* gaseous WO2Me2⁺, doublet, cation of: dimethyldioxotungsten: ωB97X-D3(BJ) W–O interatomic distance (central atom to ligand) 1.674 Å, shortest central atom–ligand distance d(W–C) 2.080 Å, largest W–C separation between centre and ligand 2.379 Å, ∠C–W–C 124 degrees, narrowest C–W–O angle 104 degrees, maximum C-W-O angle 109 degrees
* second TS in the aqueous W-O bond-breaking reaction between HF and the WO2(OH)-OWO2OH cluster model of WO3, 3 further explicit waters, etchant at 1 mol/L, a path on which the metal first binds the new group; at this point: W-O breaks: B3LYP-D4/C-PCM r(W–O_leaving) 3.068 Å, magnitude of the imaginary wavenumber 82 cm⁻¹
* intermediate 2 of the aqueous WO2(OH)-OWO2OH + H2SO4 reaction (W-O bond breaking, cluster model of WO3), 3 further explicit waters, etchant at 1 mol/L, its parts already together, a path on which the metal first binds the new group; at this point: with the bond whole and a new group other than water on the metal: B3LYP-D4/C-PCM r(W–O_leaving) 1.940 Å
* transition state in the aqueous cleavage of the W-O bond of WO2(OH)-OWO2OH (a cluster model of WO3) by OH⁻, no further explicit waters, etchant at 1 mol/L, hydrolysis; at this point: W-O breaks: B3LYP-D4/C-PCM r(W–O_leaving) 2.927 Å, magnitude of the imaginary wavenumber 63 cm⁻¹
* cubic Cu in Fm-3m, #225, W-O pair (W on Cu's site and interstitial O), 108-site supercell: r²SCAN W–O interatomic distance (most energetically favourable geometry identified) 1.90 Å
* gaseous WO2(NMe2)2, name: bis(dimethylamido)dioxotungsten: ωB97X-D3(BJ) W–O interatomic distance (central atom to ligand) 1.715 Å, W–N interatomic distance (central atom to ligand) 1.940 Å, ∠N–W–N 110 degrees, bond angle ∠(N–W–O) 108 degrees, ∠O–W–O 115 degrees
* gaseous WOBr, name: bromooxotungsten: ωB97X-D3(BJ) interatomic distance d(W-O) 1.684 Å, interatomic distance d(W-Br) 2.440 Å, bond angle ∠(Br–W–O) 139 degrees
* oxygen-transfer redox reaction WOCl4(g) + CO(g) → WCl4(g) + CO2(g): ωB97X-D3(BJ) length of the reacting W–O bond in the first reactant 1.66 Å, first-reactant Mayer bond order for the W–O bond that undergoes reaction 2.21, W Hirshfeld charge (first reactant) 0.69 e
* second intermediate in the aqueous cleavage of the W-O bond of WO2(OH)-OWO2OH (a cluster model of WO3) by acetic acid, 3 further explicit waters, etchant at 1 mol/L, a path on which the metal first binds the new group; at this point: with the bond whole and a new group other than water on the metal: B3LYP-D4/C-PCM r(W–O_leaving) 2.253 Å
* gaseous WOF4(AsH3): PBE0-D3(BJ) distance from the central W to the ligand O atom 1.670 Å, distance from the central W to the ligand F atom 1.853 Å, distance from the central W to the ligand As atom 3.076 Å, intrinsic atomic orbital charge on the central W 2.22 e, QTAIM charge on the central W 3.26 e
* gaseous WO(NMe2)⁺, singlet, cation of: (dimethylamido)oxotungsten: ωB97X-D3(BJ) (remark: a ground state's spin is unsure) interatomic distance d(W-O) 1.650 Å, interatomic distance d(W-N) 1.832 Å, bond angle ∠(N–W–O) 102 degrees
* gaseous WO2Me2⁻, doublet, anion of: dimethyldioxotungsten: ωB97X-D3(BJ) W–O interatomic distance (central atom to ligand) 1.748 Å, W–C interatomic distance (central atom to ligand) 2.180 Å, ∠C–W–C 87 degrees, bond angle ∠(C–W–O) 111 degrees, ∠O–W–O 121 degrees
* gaseous WOCl4(NCMe), name: (acetonitrile)tetrachlorooxotungsten: ωB97X-D3(BJ) interatomic distance d(W-O) 1.665 Å, W–Cl interatomic distance (central atom to ligand) 2.302 Å, interatomic distance d(W-N) 2.407 Å, θ_min(Cl–W–Cl) 88 degrees, widest Cl–W–Cl angle 162 degrees, bond angle ∠(Cl–W–N) 81 degrees
* aqueous W–O cleavage intermediate of WO2(OH)-OWO2OH (cluster model for WO3) with HBr as the attacking reagent, 3 further explicit waters, etchant at 1 mol/L, its parts already together, a path on which the metal first binds the new group; at this point: with the bond whole and a new group other than water on the metal: B3LYP-D4/C-PCM r(W–O_leaving) 2.275 Å, tungsten–bromine distance in the new bond 2.598 Å, ∠(new bond, bond to LG) 81 degrees
* gas-phase reaction WF6 + Si(OH)(CH3)(OSiH3)2 → W(OSi(CH3)(OSiH3)2)F5 + HF, second reactant: a molecular model of a silanol beside a methyl; surface modeled: a low-k organosilicate: ωB97X-D3(BJ) r(W–O) for the bond formed in the first product 1.82 Å, Mayer's bond order for the new tungsten-oxygen bond in the first-listed product 1.29, Hirshfeld charge of W in the first product 0.96 e, r(H–F) for the bond formed in the second product 0.93 Å, Mayer bond order (MBO) of the newly formed H–F bond in the second product 0.97